First-principles data

| Formula | Symmetry | Case | Functional | Remark | Result |
|---|---|---|---|---|---|
| gas-phase reaction Si(CH3)3(N(CH3)2) + Si(NH2)(OSiH3)3 → Si(CH3)3(NHSi(OSiH3)3) + HN(CH3)2 | - | second reactant: a molecular model of an amino group on oxide; surface modeled: silicon oxynitride | transition-state theory with Eckart tunneling on ωB97M-V//ωB97X-D3(BJ) | not checked against measurements | log10 rate constant (cm3 molecule-1 s-1, 100 °C, high-P limit) -32.1; log10 rate constant (cm3 molecule-1 s-1, 200 °C, high-P limit) -29.1; log10 rate constant (cm3 molecule-1 s-1, 300 °C, high-P limit) -27.1; log10 rate constant (cm3 molecule-1 s-1, 400 °C, high-P limit) -25.7 |
| lutetium-doped ZrO2 in the polar Pca2_1 phase, Lu on 18.8% of cation sites with compensating V_O on 4.69% of O sites | - | stress-free, one quasi-random Zr26Lu6O61 cell | DFT-PBEsol | the polar phase is strongly distorted | mean static dielectric constant at fixed strain 29.6; static k value along the long a-axis at fixed strain 24.8; ε22^S (static) 27.4; ε33^S (static, polar axis c) 36.7 |
| gas-phase dissociation CuCp(SMe2)⁻ (in loosely held pieces) → CuCp⁻ + Me2S | - | - | ωB97M-V//ωB97X-D3(BJ) | not checked against measurements; a structure keeps a stray imaginary mode | dissociation energy at 0 K 0.90 eV |
| oxidation of the Ge-H bond in the SiGe cluster model GeH2(SiH3)-H by aqueous peracetic acid | - | 3 further explicit waters, etchant at 1 mol/L, one-step oxidation | r2SCAN-D4/SMD//B3LYP-D4 | this method missed its lab check; the change with temperature is unreliable; B3LYP-D4 and ωB97M-V disagree, so the saddle may be misplaced; ωB97M-V's barriers for Ge and SiGe are far above those from measured etch rates | log10 of the pseudo-first-order Eyring rate constant per bond in s⁻¹ at 80 °C and 1 mol/L etchant 1.1 |
| gas-phase dissociative electron attachment e⁻ + IrCp(PMe3) → Ir(PMe3)⁻ + Cp | - | - | PBE0-D3(BJ)//ωB97X-D3(BJ) | not checked against measurements; a ground state's spin is unsure | thermochemical threshold at 0 K 3.11 eV |
| a-Si3N4 slab terminated by NH2 (4.3 nm⁻²) and NH (4.3 nm⁻²) | - | reaction N-H* + SiH(NMe2)3 → N-SiH(NMe2)2* + HNMe2 (SiH(NMe2)3 = tris(dimethylamino)silane), 1.16 nm² cell, gas at 10 Pa | transition-state theory on optB88-vdW//r2SCAN+rVV10 | r2SCAN+rVV10 missed its lab check on sticking probabilities; its edge-sharing tetrahedra may be unusually reactive; one patch of a glass that a learned potential made; the adsorbed and transition states count from slightly different forms of the surface; the slab has a lower form | base-10 logarithm of the per-site net rate in s⁻¹ at 150 °C, assuming no competing reactions -6.3; base-10 logarithm of the per-site net rate in s⁻¹ at 250 °C, assuming no competing reactions -5.6; base-10 logarithm of the per-site net rate in s⁻¹ at 350 °C, assuming no competing reactions -5.1; base-10 logarithm of the per-site net rate in s⁻¹ at 450 °C, assuming no competing reactions -4.7 |
| Heusler ScPd2Sn | Fm-3m | r2SCAN structure | LAK | - | average Fermi velocity 5.76 ×10⁵ m/s |
| the gas-phase reaction GeF4(OH2) → GeF4 + H2O | - | - | a collision-limit estimate on ωB97M-V//PBE0-D3(BJ) | not checked against measurements; at the collision or kT/h limit | common logarithm of an upper bound on the high-pressure-limit rate constant in s⁻¹ at 300 °C 13.1 |
| Σ67 (337)[1-10] symmetric tilt grain boundary in rock-salt ZrN | - | - | RPBE | not checked against measurements; a lower structure may exist; may depend on the cell's size | interfacial energy of the grain boundary 2.088 J m-2 |
| otherwise H-covered Si(001)-2×1 with rebonded SB steps | - | reaction GeH2(g) → GeH2* (addition to dangling bonds; the Ge atom bridges the two sites) at two neighbouring rebonded atoms at a step's foot (bare Si and bare Si), 4.73 nm² cell | r2SCAN+rVV10 | its electronic state is in doubt; one of the step's bonds has already formed | change in the pre-reaction adsorption energy on including ZPE 0.10 eV |
| WSi2 | I4/mmm, no. 139 | Co on the Si site (Co_{Si}) | RPBE | not checked against measurements | formation energy relative to the most stable Co site in the extreme W-rich limit, where a native defect has zero formation energy 0.00 eV; formation energy relative to the most stable Co site in the extreme Si-rich limit, where a native defect has zero formation energy 3.97 eV; formation energy above that of the most favorable Co site, for chemical potentials at the middle of their allowed range 0.32 eV |
| reaction [Ga(H2O)6]³⁺ + C2H3N4⁻ ⇌ [Ga(C2H4N4)(OH)(H2O)4]²⁺ + H2O in aqueous solution | - | ligand, in any protonation state: 3-amino-1,2,4-triazole | r2SCAN-D4/SMD//B3LYP-D4 with no outer waters | the same calculation in ωB97M-V/SMD missed its lab check; the method's mean absolute error on like measurements is 8.8 log units | common logarithm of the equilibrium binding constant at 25 °C 25.3 |
| trilayer with MoS2 as the bottom and middle layers, WS2 as the top layer and AbA CaC AcA stacking order | - | sites lettered from the bottom, anions in capitals, strained to a common lattice | HSE06 on r2SCAN+rVV10 geometries | not checked against measurements | computed Eg 1.55 eV |
| vertical heterostructure of one SnSe2 monolayer on one polar α-In2Se3-type Ga2Se3 monolayer | - | 1×1 on 1×1 cells, the polar layer strained to fit, the polar layer's dipole away from SnSe2, which lies on its sixfold side | rev-vdW-DF2 | not checked against measurements | computed Eg 0.71 eV |
| O3 adsorbed on bare Al(111) | - | coverage 0.91 per nm², intact | r2SCAN+rVV10 | a lower site may have been missed; at best metastable, as a reacted form is lower in r2SCAN+rVV10 | deformation energy of the substrate 0.13 eV; distortion energy of the adsorbate, E_dist,ads 1.57 eV; interaction energy between the distorted adsorbate and distorted surface -6.08 eV; change in nonlocal dispersion energy on adsorption -0.16 eV; ΔZPE of adsorption 0.02 eV; top harmonic vibrational wavenumber of the adsorbate 771 cm^-1 |
| BaAlGeF | P4/nmm | r2SCAN structure | DFT-HSE06 | it may really have a gap in this method | specific Sharvin conductance, (001) plane 0.00277 ×10¹⁵ S/m²; specific Sharvin conductance, (100) plane 0.0907 ×10¹⁵ S/m²; specific Sharvin conductance, (110) plane 0.0957 ×10¹⁵ S/m²; specific Sharvin conductance, (101) plane 0.0834 ×10¹⁵ S/m²; specific Sharvin conductance, (111) plane 0.0916 ×10¹⁵ S/m² |
| a shorted capacitor of polar (Pca21) ZrO2 (001) between Zr-ended ZrN(111) electrodes | - | 8 cation planes thick, rock-salt ZrN strained to fit the film, abrupt single-domain model, polarization counted from cubic fluorite | HSE06 band edges on the r2SCAN+rVV10 line-up | this method missed its lab check; the electrode is strained by up to 6.2%; a band edge is near the Fermi level in r2SCAN+rVV10, so carriers may spill into the film | EC − EF at the interface that the polarisation points away from 1.09 eV; electron Schottky barrier height with polarization pointing toward the interface 0.70 eV; p-type Schottky barrier with polarisation pointing away from the interface 4.46 eV; EF − EV at the interface that the polarisation points towards 4.85 eV |
| acid hydrolysis of the Si–N bond in the silicon nitride cluster model Si(NH2)3-NHSi(NH2)3 by H3O⁺ in aqueous solution | - | 3 further explicit waters, etchant at 1 mol/L, a second alternative to the lowest path found, associative path | ωB97M-V/SMD//B3LYP-D4 | this method missed its lab check; ωB97M-V's Si-N barriers are far below those from measured etch rates | Gibbs free energy of activation ΔG‡ at 25 °C for the greatest climb from the reactants or any previously reached minimum 71.7 kJ mol⁻¹ |
| lone gallium (Ga) atom on free-standing monolayer h-BN with a six-atom vacancy (one ring) singly H-terminated at each of 6 rim atoms | - | - | r2SCAN+rVV10 | this method missed its lab check | Eb at the lowest-energy site, relative to the free atom (positive = bound) 0.62 eV; transition-state energy relative to the isolated atom, for passage through the sheet 0.41 eV; energy change on moving one Ga atom from the bulk to its most stable site 2.41 eV; transition-state energy for passing through the sheet, relative to bulk Ga 3.44 eV; energy at the global minimum site vs. adatom on the pristine sheet -0.29 eV; energy at the through-sheet saddle point with respect to an adatom on the defect-free sheet 0.73 eV |
| Al(iBu)3 adsorbed on α-cristobalite SiO2(101) with 4.9 single silanols per nm² | - | coverage 0.61 per nm², intact | r2SCAN+rVV10 | - | deformation energy of the substrate 0.33 eV; distortion energy of the adsorbate, E_dist,ads 0.29 eV; interaction energy between the distorted adsorbate and distorted surface -2.06 eV; change in nonlocal dispersion energy on adsorption -0.58 eV |
| W | Im-3m, no. 229 | Sc on W's site at the 1/2⟨111⟩ screw dislocation, Burgers vector 1/2⟨111⟩, line along ⟨111⟩, one defect per 8.2 Å of line | RPBE on PBEsol geometries | the same calculation in r2SCAN missed its lab check | defect–dislocation binding energy, positive for attraction 0.18 eV |
| *Rh(CH3)(CO)2 + *H → *Rh(CO)2 + *CH4 on Rh(111) | - | - | optB88-vdW//rev-vdW-DF2 | the same calculation in rev-vdW-DF2 missed its lab check | activation energy Ea (reference: reactants adsorbed separately) 0.90 eV |
| 3R-Ta2CS2 | - | r2SCAN structure | LAK | without dispersion, so weakly bound layers or chains may lie too far apart | average Fermi velocity 6.87 ×10⁵ m/s |
| gas-phase reaction La(dmp)3 → La(dmp)2 + dmp | - | dmp: 3-dimethylaminopropyl | PBE0-D3(BJ) | not checked against measurements; the functionals disagree widely | bond dissociation enthalpy, ΔH_298 302.3 kJ mol⁻¹; entropy of reaction, ΔS_rxn (T = 298 K, P = 1 bar) 230 J/(mol K) |